[PBE+U] tetragonal NbO4V (110) surface (I41md, #109), 4.7 Å film: valence band maximum below the vacuum level = 6.35 eV
[r2SCAN] LiC (Immm), (010) surface, 21.7 Å film: valence band maximum below the vacuum level = 6.48 eV
[PBE+D3(BJ)] Nb4SiTe4 (Pbam), sheet, 1 layer: valence band maximum below the vacuum level = 4.78 eV
[PBEsol] monoclinic BaCClNS (010) surface (P21/m, #11), 4.6 Å film: valence band maximum below the vacuum level = 6.48 eV
[r2SCAN] monoclinic MoSe4W (C2/m, #12), two-dimensional crystal, 1 layer: valence band maximum below the vacuum level = 5.39 eV
[PBEsol] zinc-blende GaP (F-43m), (110) surface, 9.6 Å film: valence band maximum below the vacuum level = 5.32 eV [lab value: ionisation energy = 5.98 eV (single crystal, (110) face, 1x1 surface)]
[vdW-DF-cx] wurtzite indium mononitride (11-20) surface (P63mc, #186), 5.3 Å film: valence band maximum below the vacuum level = 5.14 eV
[HSE06] BiSbSeTe2, sheet: valence band maximum below the vacuum level = 5.51 eV